DFT results

| Compound | Space group | Method | Remark | Energy of mixing from Ga3Al5Sb8 and Ga3Al5As8 in the Cm structure [meV/atom] |
|---|---|---|---|---|
| Ga3Al5Sb3As5 | Cm, no. 8 | TPSS | doubtful: it includes the strain energy of another functional's geometry | 34.54 |
| Ga3Al5Sb2As6 | Cm, no. 8 | GGA-PBEsol | doubtful: it includes the strain energy of another functional's geometry | 14.12 |